First-principles data

Within RPBE ΔSCF on r²SCAN+rVV10 geometries, a C atom (in C6H18HfN3; bonded to 3 H and N; C-N 1.47 Å; one of 5 alike) of the adsorbed product of the step Hf(NMe2)4 → Hf(NMe2)3* + NMe2* on bare Rh(111) (coverage 1.01 per nm²) (remark: its lab check passed, but had no case like this; the product may have lower forms) is found to have a C 1s BE (vs. E_F, one-point calibration to experiment) of 285.32 eV.